RPBE//rev-vdW-DF2 predicts that the reaction SiClCH3* → SiCH3* + Cl* on Si/Ti-terminated Ti5Si3(0001) (remark: not checked against measurements; the program warned about an electronic state) has a ΔE_rxn (species adsorbed separately) of -0.91 eV.

PBEsol on HSE06 geometries gives a pair made of a zirconium atom occupying a hafnium lattice site and a titanium atom occupying a hafnium lattice site (ZrHf–TiHf) in monoclinic hafnium oxide (charge +1, spin 1/2, about C1 symmetry, nucleus: O with 1 Ti at 2.06 Å, 1 Zr at 2.24 Å and 1 Hf at 2.27 Å, with the most spin) a Fermi contact hyperfine coupling a_iso of ¹⁷O of -19.0 MHz, a ¹⁷O anisotropic HFCC A_aniso (A∥ = A_iso + 2A_aniso) of -71.0 MHz, an e²qQ/h for ¹⁷O of -6.86 MHz and an atomic spin population (Voronoi partitioning) of 0.489 electrons.